Simulation summary

1. glassy InGaZnO4, Zn atom (bonded to 5 O; 2.40 Å from the defect) at interstitial H (charge -1; as a hydroxyl; nearest metals Zn at 2.4 Å, Zn at 2.5 Å, Ga at 2.5 Å, Ga at 2.5 Å and In at 2.8 Å): DFT (r2SCAN) (remark: such values missed their lab check; a learned potential made the glass; metals trap two of the electrons, and in HSE06 such forms are almost never as stable as charge +1) electric quadrupole interaction constant C_Q(⁶⁷Zn) 15.7 MHz, asymmetry ηQ of the quadrupole coupling tensor 0.58